Computed values

amorphous SiO2 with 4.1 OH per nm², MoCl5 adsorbed on a full inhibitor layer of (dimethylamino)dimethyl(3,3,3-trifluoropropyl)silane (bound by SiMe2(C2H4CF3)(NMe2) + H* → SiC5H10F3* + C2H7N; 2.1 per nm²), less one molecule per cell,, 1.45 nm² cell / transition-state theory on optB88-vdW//r2SCAN+rVV10 (remark: not checked against measurements; one patch of a glass that a learned potential made; the slab has a lower form; with estimated vibrations) / molecular desorption activation energy from the local Arrhenius slope at 400 °C: 1.04 eV / common logarithm of k_des in s⁻¹ for the molecularly adsorbed species leaving intact at 250 °C: 7.8 / common logarithm of k_des in s⁻¹ for the molecularly adsorbed species leaving intact at 400 °C: 10.0 / common logarithm of k_des in s⁻¹ for the molecularly adsorbed species leaving intact at 550 °C: 11.4
amorphous HfO2 with 6.7 F per nm², MoCl5 adsorbed on a full inhibitor layer of butanethiol (bound by BuSH + F* → C4H9S* + HF; 4.2 per nm²), less one molecule per cell,, 1.19 nm² cell / transition-state theory on optB88-vdW//r2SCAN+rVV10 (remark: not checked against measurements; one patch of a glass that a learned potential made; the slab has a lower form; with estimated vibrations) / molecular desorption activation energy from the local Arrhenius slope at 400 °C: 1.11 eV / common logarithm of k_des in s⁻¹ for the molecularly adsorbed species leaving intact at 250 °C: 7.8 / common logarithm of k_des in s⁻¹ for the molecularly adsorbed species leaving intact at 400 °C: 10.3 / common logarithm of k_des in s⁻¹ for the molecularly adsorbed species leaving intact at 550 °C: 11.8
clean Ru(0001) surface, bis(ethylcyclopentadienyl)ruthenium adsorbed on a full inhibitor layer of phenol (bound by phenol → C6H5O* + ½ H2; 2.5 per nm²), less one molecule per cell,, in-plane cell area 1.57 nm² / transition-state theory on optB88-vdW//r2SCAN+rVV10 (remark: not checked against measurements; with estimated vibrations) / molecular desorption activation energy from the local Arrhenius slope at 250 °C: 1.03 eV / common logarithm of k_des in s⁻¹ for the molecularly adsorbed species leaving intact at 150 °C: 5.9 / common logarithm of k_des in s⁻¹ for the molecularly adsorbed species leaving intact at 250 °C: 8.3 / common logarithm of k_des in s⁻¹ for the molecularly adsorbed species leaving intact at 350 °C: 9.9
bare TiN(100) surface, (ethylcyclopentadienyl)(pyrrolyl)ruthenium adsorbed on a full inhibitor layer of bis(dimethylamino)dimethylsilane (bound by SiMe2(NMe2)2 → SiC4H12N* + C2H6N*; 1.1 per nm²), less one molecule per cell,, in-plane cell area 1.78 nm² / transition-state theory on r2SCAN+rVV10 (remark: not checked against measurements; with estimated vibrations) / molecular desorption activation energy from the local Arrhenius slope at 250 °C: 2.69 eV / log10 of the pre-exponential factor for molecular desorption in s⁻¹ at 250 °C: 17.9 / common logarithm of k_des in s⁻¹ for the molecularly adsorbed species leaving intact at 150 °C: -14.1 / common logarithm of k_des in s⁻¹ for the molecularly adsorbed species leaving intact at 250 °C: -8.0 / common logarithm of k_des in s⁻¹ for the molecularly adsorbed species leaving intact at 350 °C: -3.8